Relaxed structures from a DFT study of S on N's site next to interstitial H in BN (F-43m)

They can include metastable forms and reference structures, such as a clean host or a free molecule. Learned potentials proposed many of the starting structures, and made any amorphous part.

A periodic cell (B128HN127S), relaxed in HSE06:
257
Lattice="-7.1926 7.1926 7.1926 7.1926 -7.1926 7.1926 7.1926 7.1926 -7.1926" pbc="T T T"
B 7.189 5.413 -5.391
N 8.098 4.534 -4.457
N 6.293 6.298 -4.495
B 7.189 3.6 -3.578
B 5.392 5.397 -3.594
N 4.483 2.695 -2.685
N 8.09 2.699 -2.69
N 6.293 4.496 -2.693
N 4.498 6.291 -2.7
B 3.589 1.798 -1.791
B 7.19 1.796 -1.791
B 10.79 1.8 -1.794
B 5.394 3.593 -1.792
B 8.993 3.6 -1.791
B 3.6 5.374 -1.801
B 7.196 5.395 -1.792
B 5.415 7.189 -1.801
B 3.624 8.993 -1.826
N 2.748 9.956 -0.95
N 0.899 0.901 -0.899
N 4.493 0.899 -0.896
N 8.091 0.899 -0.897
N 11.685 0.903 -0.899
N 2.694 2.696 -0.896
N 6.295 2.695 -0.897
N 9.89 2.698 -0.897
N 4.503 4.485 -0.898
N 8.094 4.494 -0.897
N 2.704 6.23 -0.906
N 6.304 6.286 -0.898
H 2.739 8.05 -0.941
N 4.559 8.085 -0.906
B 2.085 8.704 -0.287
B 3.598 0.005 0.002
B 7.193 0.001 0.001
B 10.782 0.007 0
B 1.797 1.8 0.001
B 5.394 1.798 0.002
B 8.99 1.799 0.002
B 0 3.594 0
B 3.598 3.593 0.002
B 7.196 3.593 0.003
B 1.802 5.377 -0.004
B 5.405 5.384 0.002
B 3.624 7.165 0.002
N 0.898 -0.892 0.9
N 4.506 -0.887 0.9
N 11.676 -0.887 0.896
N 2.697 0.901 0.899
N 6.295 0.902 0.898
N 9.887 0.902 0.898
N 0.9 2.697 0.898
N 4.496 2.695 0.9
N 8.092 2.697 0.899
N -0.899 4.494 0.899
N 2.699 4.487 0.904
N 6.301 4.488 0.9
N 9.887 4.494 0.898
N 0.9 6.291 0.899
N 4.519 6.27 0.904
S 0.923 9.866 0.875
N 2.748 8.041 0.965
B 3.62 -1.77 1.805
B 1.801 0.007 1.801
B 5.399 0.006 1.797
B 8.989 -0.002 1.795
B 12.586 0.006 1.795
B 0.003 1.801 1.795
B 3.596 1.799 1.798
B 7.192 1.798 1.796
B 10.791 1.8 1.795
B -1.796 3.597 1.796
B 1.798 3.594 1.798
B 5.396 3.594 1.799
B 8.991 3.597 1.796
B 0 5.392 1.798
B 3.601 5.387 1.799
B 7.195 5.393 1.799
B 1.804 7.177 1.813
B 5.402 7.188 1.799
B 3.612 8.985 1.813
B -0.118 8.882 1.916
B 1.907 10.907 1.916
N 4.504 -2.691 2.704
N 11.683 -2.697 2.698
N 2.702 -0.886 2.705
N 6.293 -0.899 2.694
N 9.889 -0.907 2.686
N 0.902 0.901 2.696
N 4.494 0.902 2.695
N 8.087 0.898 2.689
N 11.696 0.9 2.686
N -0.892 2.698 2.69
N 2.695 2.696 2.696
N 6.293 2.697 2.696
N 9.891 2.702 2.689
N 0.899 4.494 2.697
N 4.495 4.492 2.698
N 8.092 4.496 2.696
N -0.905 6.285 2.704
N 2.699 6.282 2.708
N 6.297 6.294 2.698
N 0.885 8.06 2.739
N 4.507 8.09 2.708
N -0.937 9.884 2.735
N 2.729 9.904 2.739
B 3.62 -3.589 3.624
B 1.802 -1.77 3.624
B 5.399 -1.796 3.598
B 8.989 -1.809 3.585
B 0.003 0.006 3.597
B 3.599 0.007 3.6
B 7.191 -0.005 3.589
B 10.792 -0.003 3.576
B -1.787 1.8 3.585
B 1.799 1.8 3.596
B 5.39 1.798 3.59
B 8.994 1.795 3.578
B 0.002 3.597 3.594
B 3.591 3.595 3.592
B 7.193 3.596 3.594
B -1.8 5.39 3.599
B 1.798 5.388 3.601
B 5.392 5.397 3.591
B -0.007 7.169 3.624
B 3.598 7.191 3.599
B -1.826 8.987 3.624
B 1.798 8.991 3.616
N 9.896 0.893 4.431
N 4.506 -4.494 4.508
N 2.702 -2.689 4.508
N 6.293 -2.701 4.495
N 9.889 -2.708 4.488
N 0.902 -0.887 4.508
N 4.495 -0.897 4.497
N 8.087 -0.922 4.472
N -0.888 0.9 4.488
N 2.697 0.903 4.498
N 6.282 0.898 4.483
N -2.674 2.702 4.472
N 0.901 2.699 4.495
N 4.483 2.699 4.485
N 8.092 2.697 4.492
N -0.895 4.496 4.495
N 2.694 4.493 4.496
N 6.287 4.502 4.487
N -2.699 6.294 4.497
N 0.898 6.283 4.508
N 4.494 6.295 4.496
N -4.499 8.092 4.498
N -0.907 8.087 4.508
N 2.697 8.092 4.5
B 7.193 -5.394 5.395
B 5.399 -3.597 5.4
B 8.989 -3.599 5.393
B 3.599 -1.794 5.402
B 7.191 -1.806 5.389
B 1.798 0.007 5.402
B 5.392 -0.002 5.392
B 8.989 -0.027 5.367
B 0.003 1.8 5.393
B 3.592 1.8 5.393
B 7.178 1.793 5.379
B -1.791 3.598 5.389
B 1.797 3.596 5.395
B 5.367 3.604 5.371
B 8.996 3.611 5.379
B -3.594 5.397 5.392
B 0.001 5.39 5.4
B 3.589 5.399 5.392
B 7.185 5.422 5.371
B -1.802 7.19 5.402
B 1.796 7.191 5.399
B 5.39 7.2 5.392
N 8.026 0.848 6.243
N 6.295 -4.496 6.296
N 4.494 -2.699 6.296
N 8.087 -2.705 6.292
N 2.697 -0.896 6.297
N 6.282 -0.911 6.292
N 0.9 0.902 6.297
N 4.491 0.899 6.293
N -0.891 2.702 6.292
N 2.696 2.698 6.294
N 6.251 2.711 6.262
N -2.685 4.507 6.292
N 0.9 4.494 6.296
N 4.483 4.504 6.288
N 8.078 4.538 6.262
N -4.495 6.298 6.293
N -0.897 6.295 6.296
N 2.694 6.296 6.294
N 6.285 6.306 6.288
B 7.074 3.715 7.083
B 7.189 -7.185 7.19
B 5.394 -5.392 7.192
B 3.596 -3.597 7.194
B 1.799 -1.798 7.195
B 5.39 -1.805 7.192
B 0.003 -0.002 7.195
B 3.592 -0.001 7.194
B 7.178 -0.016 7.187
B -1.78 1.795 7.189
B 1.797 1.799 7.194
B 5.375 1.799 7.193
B -3.58 3.611 7.187
B 0.002 3.597 7.192
B 3.589 3.6 7.19
B -5.395 5.414 7.193
B -1.792 5.399 7.192
B 1.796 5.395 7.192
B 5.366 5.423 7.188
N 6.295 -6.291 8.089
N 4.496 -4.494 8.09
N 0.901 -0.9 8.093
N 4.483 -0.909 8.093
N -0.891 0.898 8.096
N 2.696 0.899 8.092
N 6.251 0.868 8.105
N -2.694 2.697 8.091
N 0.9 2.697 8.091
N 4.488 2.699 8.093
N -4.464 4.538 8.105
N -0.898 4.496 8.091
N 2.695 4.494 8.089
N 6.255 4.534 8.086
N 0.898 6.293 8.09
B 3.591 -1.803 8.99
B 1.797 0.001 8.99
B 5.367 -0.023 8.998
B 0.002 1.798 8.991
B 3.589 1.796 8.994
B -1.796 3.596 8.991
B 1.796 3.593 8.988
B 5.376 3.6 8.994
B 0 5.393 8.989
B 3.59 5.395 8.987
N 4.495 -2.697 9.886
N 2.694 -0.898 9.888
N 0.9 0.902 9.888
N 4.483 0.894 9.898
N -0.898 2.697 9.89
N 2.695 2.695 9.889
N 0.898 4.488 9.883
B 3.601 -3.595 10.781
B 1.798 -1.794 10.782
B 0.001 0.006 10.784
B 3.589 -0.003 10.793
B -1.792 1.798 10.793
B 1.796 1.798 10.789
B 0 3.594 10.787
B 3.59 3.593 10.79
N 2.699 -2.686 11.676
N 0.898 -0.887 11.678
N -0.897 0.902 11.689
N 0.898 2.695 11.687
B 1.796 0.005 12.586

A periodic cell (B128HN127S), relaxed in DD-r2SCAN (22.4% exact exchange):
257
Lattice="-7.1836 7.1836 7.1836 7.1836 -7.1836 7.1836 7.1836 7.1836 -7.1836" pbc="T T T"
B 7.179 5.406 -5.384
N 8.087 4.527 -4.452
N 6.284 6.29 -4.489
B 7.179 3.595 -3.573
B 5.385 5.39 -3.59
N 4.477 2.691 -2.681
N 8.079 2.695 -2.687
N 6.284 4.49 -2.689
N 4.492 6.282 -2.697
B 3.584 1.795 -1.788
B 7.18 1.793 -1.788
B 10.776 1.797 -1.791
B 5.386 3.588 -1.789
B 8.981 3.595 -1.788
B 3.594 5.367 -1.799
B 7.186 5.388 -1.789
B 5.407 7.18 -1.799
B 3.618 8.981 -1.823
N 0.897 0.899 -0.898
N 4.486 0.898 -0.894
N 8.08 0.898 -0.896
N 11.67 0.901 -0.898
N 2.69 2.692 -0.895
N 6.286 2.691 -0.896
N 9.876 2.694 -0.896
N 4.497 4.478 -0.897
N 8.083 4.488 -0.896
N 2.7 6.221 -0.904
N 6.296 6.277 -0.897
H 2.731 8.043 -0.936
N 4.553 8.075 -0.904
N 2.744 9.944 -0.949
B 2.082 8.692 -0.287
B 3.593 0.004 0.002
B 7.183 0 0.001
B 10.767 0.007 0
B 1.794 1.797 0.001
B 5.387 1.795 0.002
B 8.978 1.796 0.002
B -0.001 3.589 0
B 3.593 3.588 0.002
B 7.186 3.588 0.003
B 10.774 3.591 0.001
B 1.799 5.369 -0.004
B 5.398 5.377 0.002
B 3.618 7.156 0.002
N 0.896 -0.891 0.9
N 4.499 -0.886 0.899
N 11.66 -0.886 0.895
N 2.693 0.899 0.898
N 6.286 0.9 0.897
N 9.874 0.901 0.897
N 0.898 2.693 0.897
N 4.49 2.691 0.899
N 8.082 2.693 0.898
N -0.899 4.488 0.898
N 2.694 4.481 0.903
N 6.292 4.482 0.899
N 9.874 4.488 0.897
N 0.898 6.282 0.898
N 4.512 6.262 0.903
S 0.921 9.853 0.874
N 2.744 8.03 0.965
B 3.615 -1.769 1.803
B 1.798 0.007 1.799
B 5.392 0.005 1.795
B 8.977 -0.002 1.793
B 12.57 0.006 1.793
B 0.002 1.798 1.793
B 3.591 1.796 1.796
B 7.183 1.795 1.794
B 10.776 1.798 1.793
B -1.795 3.592 1.794
B 1.796 3.589 1.796
B 5.389 3.589 1.796
B 8.979 3.592 1.794
B -0.001 5.385 1.796
B 3.596 5.38 1.797
B 7.185 5.385 1.796
B 1.801 7.167 1.811
B 5.395 7.178 1.797
B 3.607 8.973 1.811
B -0.118 8.87 1.914
B 1.904 10.893 1.914
N 4.497 -2.688 2.7
N 11.668 -2.694 2.694
N 2.698 -0.886 2.702
N 6.284 -0.898 2.69
N 9.876 -0.906 2.683
N 0.9 0.9 2.693
N 4.488 0.9 2.692
N 8.076 0.896 2.686
N 11.68 0.899 2.683
N -0.892 2.695 2.687
N 2.691 2.692 2.693
N 6.285 2.693 2.693
N 9.878 2.698 2.686
N 0.898 4.488 2.694
N 4.489 4.486 2.694
N 8.081 4.489 2.693
N -0.905 6.277 2.7
N 2.694 6.273 2.705
N 6.289 6.285 2.694
N 0.883 8.05 2.736
N 4.501 8.08 2.705
N -0.937 9.871 2.732
N 2.724 9.891 2.736
B 3.615 -3.585 3.62
B 1.799 -1.768 3.62
B 5.392 -1.794 3.594
B 8.976 -1.807 3.581
B 0.003 0.006 3.593
B 3.594 0.007 3.596
B 7.182 -0.006 3.584
B 10.778 -0.003 3.572
B -1.786 1.798 3.581
B 1.796 1.798 3.592
B 5.382 1.795 3.585
B 8.983 1.792 3.574
B 0.001 3.592 3.59
B 3.585 3.59 3.587
B 7.183 3.591 3.589
B -1.799 5.382 3.594
B 1.796 5.381 3.596
B 5.385 5.389 3.587
B -0.008 7.16 3.62
B 3.593 7.181 3.594
B -1.825 8.975 3.62
B 1.795 8.979 3.612
N 9.883 0.891 4.426
N 4.499 -4.489 4.502
N 2.698 -2.686 4.503
N 6.284 -2.698 4.49
N 9.876 -2.705 4.482
N 0.9 -0.886 4.502
N 4.489 -0.897 4.492
N 8.076 -0.921 4.467
N -0.888 0.899 4.482
N 2.693 0.901 4.493
N 6.273 0.896 4.478
N -2.672 2.698 4.467
N 0.899 2.695 4.489
N 4.477 2.695 4.48
N 8.081 2.693 4.487
N -0.895 4.49 4.49
N 2.69 4.487 4.491
N 6.278 4.496 4.482
N -2.696 6.285 4.492
N 0.896 6.275 4.502
N 4.487 6.287 4.49
N -0.907 8.076 4.503
N 2.693 8.081 4.495
B 7.183 -5.387 5.388
B 5.392 -3.593 5.393
B 8.977 -3.595 5.386
B 3.594 -1.792 5.395
B 7.182 -1.804 5.382
B 1.795 0.007 5.395
B 5.384 -0.003 5.386
B 8.977 -0.027 5.361
B 0.002 1.798 5.386
B 3.586 1.797 5.386
B 7.168 1.789 5.372
B -1.789 3.593 5.382
B 1.794 3.591 5.388
B 5.359 3.598 5.364
B 8.985 3.606 5.372
B -3.59 5.39 5.386
B 0 5.383 5.393
B 3.584 5.391 5.385
B 7.176 5.415 5.364
B -1.801 7.181 5.395
B 1.793 7.182 5.392
B 5.383 7.19 5.385
N 8.014 0.846 6.234
N 6.286 -4.491 6.288
N 4.488 -2.696 6.289
N 8.076 -2.703 6.284
N 2.693 -0.896 6.289
N 6.273 -0.911 6.284
N 0.899 0.901 6.289
N 4.484 0.897 6.286
N -0.891 2.698 6.284
N 2.691 2.694 6.286
N 6.243 2.707 6.254
N -2.683 4.501 6.284
N 0.898 4.488 6.288
N 4.476 4.498 6.28
N 8.067 4.532 6.254
N -4.49 6.29 6.286
N -0.897 6.286 6.289
N 2.689 6.288 6.286
N 6.277 6.298 6.28
B 7.065 3.709 7.075
B 7.18 -7.177 7.181
B 5.387 -5.386 7.183
B 1.796 -1.796 7.186
B 5.382 -1.803 7.183
B 0.002 -0.002 7.186
B 3.586 -0.002 7.185
B 7.168 -0.017 7.177
B -1.779 1.792 7.18
B 1.793 1.796 7.185
B 5.367 1.796 7.184
B -3.576 3.606 7.177
B 0.001 3.592 7.183
B 3.583 3.595 7.181
B -5.389 5.407 7.184
B -1.79 5.392 7.183
B 1.793 5.387 7.183
B 5.359 5.415 7.18
N 6.286 -6.284 8.079
N 4.49 -4.489 8.08
N 0.899 -0.899 8.083
N 4.477 -0.909 8.083
N -0.891 0.896 8.086
N 2.691 0.898 8.082
N 6.243 0.866 8.096
N -2.692 2.693 8.081
N 0.898 2.693 8.081
N 4.482 2.695 8.083
N -4.459 4.532 8.096
N -0.898 4.489 8.081
N 2.691 4.488 8.079
N 6.247 4.527 8.075
N 0.896 6.284 8.08
B 3.585 -1.801 8.979
B 1.794 0 8.979
B 5.359 -0.024 8.987
B 0.001 1.795 8.98
B 3.583 1.793 8.983
B -1.794 3.591 8.98
B 1.792 3.588 8.977
B 5.368 3.595 8.983
B -0.001 5.385 8.977
B 3.585 5.388 8.976
N 4.489 -2.694 9.874
N 2.69 -0.897 9.875
N 0.898 0.9 9.876
N 4.476 0.892 9.886
N -0.898 2.693 9.878
N 2.691 2.691 9.877
N 0.896 4.482 9.87
B 3.596 -3.591 10.768
B 1.796 -1.792 10.769
B 0 0.005 10.771
B 3.584 -0.003 10.78
B -1.79 1.795 10.78
B 1.793 1.795 10.776
B -0.001 3.589 10.773
B 3.584 3.588 10.776
N 2.694 -2.683 11.661
N 0.896 -0.886 11.663
N -0.897 0.9 11.675
N 2.689 0.898 11.676
N 0.896 2.691 11.673
B 1.793 0.004 12.57

A periodic cell (B128HN127S), relaxed in r2SCAN:
257
Lattice="-7.2192 7.2192 7.2192 7.2192 -7.2192 7.2192 7.2192 7.2192 -7.2192" pbc="T T T"
B 7.215 5.433 -5.411
N 8.127 4.549 -4.474
N 6.316 6.321 -4.512
B 7.215 3.613 -3.59
B 5.411 5.416 -3.607
N 4.499 2.704 -2.695
N 8.119 2.708 -2.7
N 6.316 4.512 -2.702
N 4.514 6.313 -2.71
B 3.601 1.804 -1.797
B 7.215 1.802 -1.797
B 10.83 1.806 -1.8
B 5.413 3.606 -1.798
B 9.026 3.612 -1.797
B 3.611 5.394 -1.807
B 7.222 5.415 -1.798
B 5.434 7.216 -1.807
B 3.635 9.025 -1.831
N 2.758 9.996 -0.954
N 0.901 0.904 -0.902
N 4.508 0.902 -0.899
N 8.12 0.902 -0.901
N 11.728 0.906 -0.902
N 2.703 2.705 -0.899
N 6.317 2.704 -0.9
N 9.925 2.707 -0.901
N 4.519 4.501 -0.901
N 8.123 4.51 -0.9
N 2.713 6.252 -0.909
N 6.327 6.308 -0.901
H 2.742 8.086 -0.938
N 4.576 8.115 -0.909
B 2.086 8.742 -0.282
B 3.61 0.004 0.002
B 7.219 0 0.001
B 10.821 0.007 0
B 1.803 1.806 0.001
B 5.413 1.804 0.002
B 9.022 1.805 0.002
B 3.611 3.606 0.002
B 7.221 3.606 0.003
B 10.828 3.609 0.001
B 1.808 5.396 -0.004
B 5.424 5.403 0.003
B 3.635 7.192 0.002
N 0.9 -0.896 0.904
N 4.521 -0.891 0.904
N 11.718 -0.891 0.9
N 2.706 0.904 0.903
N 6.317 0.904 0.902
N 9.923 0.905 0.901
N 0.902 2.706 0.902
N 4.512 2.705 0.904
N 8.122 2.706 0.902
N -0.903 4.51 0.902
N 2.708 4.503 0.907
N 6.323 4.504 0.904
N 9.923 4.51 0.902
N 0.902 6.314 0.902
N 4.534 6.293 0.907
S 0.927 9.901 0.877
N 2.758 8.069 0.972
B 3.632 -1.778 1.812
B 1.807 0.007 1.808
B 5.418 0.005 1.804
B 9.021 -0.002 1.802
B 12.632 0.006 1.801
B 0.002 1.807 1.802
B 3.608 1.805 1.804
B 7.218 1.804 1.803
B 10.83 1.806 1.802
B -1.803 3.61 1.803
B 1.805 3.607 1.805
B 5.416 3.607 1.805
B 9.024 3.609 1.803
B -0.001 5.412 1.805
B 3.614 5.406 1.806
B 7.221 5.412 1.805
B 1.811 7.202 1.82
B 5.422 7.213 1.806
B 3.625 9.016 1.82
B -0.118 8.914 1.922
B 1.913 10.945 1.922
N 4.52 -2.701 2.714
N 11.726 -2.707 2.708
N 2.712 -0.89 2.716
N 6.316 -0.903 2.703
N 9.925 -0.911 2.696
N 0.904 0.904 2.706
N 4.51 0.905 2.705
N 8.116 0.9 2.699
N 11.738 0.903 2.696
N -0.896 2.708 2.7
N 2.704 2.706 2.706
N 6.316 2.706 2.706
N 9.927 2.711 2.699
N 0.902 4.51 2.707
N 4.511 4.508 2.708
N 8.121 4.512 2.706
N -0.91 6.308 2.714
N 2.708 6.304 2.719
N 6.32 6.316 2.708
N 0.887 8.09 2.75
N 4.524 8.12 2.719
N -0.941 9.919 2.745
N 2.738 9.94 2.75
B 3.632 -3.603 3.637
B 1.808 -1.777 3.638
B 5.418 -1.803 3.612
B 9.021 -1.816 3.599
B 0.003 0.006 3.611
B 3.611 0.007 3.614
B 7.217 -0.006 3.602
B 10.831 -0.003 3.59
B -1.795 1.807 3.599
B 1.805 1.807 3.61
B 5.409 1.804 3.603
B 9.027 1.8 3.592
B 0.002 3.61 3.607
B 3.603 3.608 3.605
B 7.219 3.609 3.607
B -1.808 5.409 3.612
B 1.805 5.407 3.614
B 5.412 5.416 3.605
B -0.008 7.195 3.637
B 3.611 7.216 3.612
B -1.834 9.019 3.638
B 1.804 9.024 3.63
N 9.932 0.896 4.447
N 4.521 -4.511 4.524
N 2.712 -2.699 4.525
N 6.316 -2.711 4.512
N 9.925 -2.719 4.504
N 0.904 -0.891 4.524
N 4.511 -0.901 4.514
N 8.116 -0.926 4.489
N -0.892 0.903 4.504
N 2.706 0.906 4.515
N 6.304 0.9 4.5
N -2.685 2.711 4.489
N 0.904 2.708 4.511
N 4.499 2.708 4.502
N 8.121 2.706 4.509
N -0.899 4.512 4.512
N 2.704 4.509 4.513
N 6.31 4.518 4.504
N -2.71 6.317 4.514
N 0.9 6.306 4.524
N 4.509 6.318 4.512
N -0.912 8.116 4.525
N 2.707 8.121 4.517
B 7.219 -5.414 5.415
B 5.418 -3.611 5.42
B 9.021 -3.613 5.413
B 3.611 -1.801 5.422
B 7.217 -1.813 5.409
B 1.804 0.007 5.422
B 5.411 -0.003 5.412
B 9.022 -0.027 5.388
B 0.002 1.806 5.413
B 3.604 1.806 5.413
B 7.203 1.797 5.398
B -1.798 3.61 5.409
B 1.803 3.609 5.415
B 5.386 3.616 5.391
B 9.03 3.625 5.398
B -3.608 5.417 5.412
B 0 5.409 5.42
B 3.602 5.418 5.412
B 7.211 5.442 5.391
B -1.81 7.216 5.422
B 1.802 7.217 5.419
B 5.41 7.226 5.412
N 6.317 -4.513 6.319
N 4.51 -2.71 6.32
N 8.116 -2.716 6.315
N 2.706 -0.9 6.321
N 6.304 -0.915 6.315
N 0.903 0.905 6.32
N 4.506 0.902 6.317
N 8.051 0.85 6.265
N -0.895 2.711 6.315
N 2.705 2.707 6.317
N 6.274 2.721 6.285
N -2.695 4.523 6.315
N 0.902 4.51 6.319
N 4.498 4.52 6.312
N 8.107 4.554 6.285
N -4.513 6.321 6.317
N -0.901 6.317 6.32
N 2.703 6.319 6.317
N 6.308 6.329 6.312
B 7.102 3.726 7.11
B 7.215 -7.212 7.217
B 5.413 -5.413 7.219
B 7.218 -3.612 7.219
B 1.805 -1.805 7.221
B 5.409 -1.812 7.219
B 0.002 -0.002 7.221
B 3.604 -0.002 7.221
B 7.203 -0.017 7.212
B -1.788 1.8 7.215
B 1.802 1.805 7.22
B 5.393 1.805 7.22
B -3.594 3.625 7.212
B 0.001 3.609 7.219
B 3.601 3.612 7.217
B -5.416 5.434 7.22
B -1.799 5.418 7.219
B 1.802 5.414 7.219
B 5.386 5.442 7.215
N 6.317 -6.315 8.119
N 4.512 -4.511 8.12
N 0.904 -0.904 8.123
N 4.499 -0.913 8.123
N -0.895 0.9 8.126
N 2.705 0.902 8.122
N 6.274 0.87 8.136
N -2.705 2.706 8.121
N 0.902 2.706 8.121
N 4.504 2.708 8.123
N -0.902 4.512 8.121
N 2.704 4.51 8.119
N 6.278 4.549 8.115
N -4.481 4.554 8.136
N 0.9 6.315 8.12
B 3.603 -1.81 9.023
B 1.803 0 9.024
B 5.386 -0.024 9.031
B 0.001 1.804 9.024
B 3.601 1.802 9.027
B -1.803 3.609 9.024
B 1.801 3.606 9.021
B 5.394 3.613 9.027
B -0.001 5.412 9.022
B 3.602 5.415 9.021
N 4.511 -2.707 9.923
N 2.704 -0.902 9.924
N 0.902 0.904 9.925
N 4.498 0.897 9.935
N -0.902 2.706 9.927
N 2.704 2.704 9.925
N 0.9 4.504 9.919
B 3.614 -3.609 10.821
B 1.805 -1.801 10.822
B 0 0.005 10.824
B 3.602 -0.003 10.833
B -1.799 1.804 10.833
B 1.802 1.804 10.829
B -0.001 3.607 10.827
B 3.602 3.606 10.83
N 2.708 -2.696 11.719
N 0.9 -0.891 11.721
N -0.901 0.905 11.732
N 2.703 0.902 11.734
N 0.9 2.705 11.73
B 1.802 0.004 12.632
